1. Al2CaGaSi (#107): PBEsol heat of formation -0.30 eV atom⁻¹
2. AuPbPr (#186): PET-OMat-S (machine-learned potential) heat of formation -0.67 eV atom⁻¹
3. GaHfPt6 (#123): r2SCAN heat of formation -0.81 eV atom⁻¹
4. AlN3Sc2 (#59): PBEsol heat of formation -1.79 eV atom⁻¹
5. Pt4Ti (#87): PBEsol heat of formation -0.62 eV atom⁻¹
6. germylrubidium (#160): LDA heat of formation -0.29 eV atom⁻¹
7. SrYGa2 (Amm2): MS2 (remark: doubtful: it includes the strain energy of another functional's geometry) heat of formation -0.47 eV atom⁻¹
8. YPt2Al3 (P6/mmm): PBEsol heat of formation -1.01 eV atom⁻¹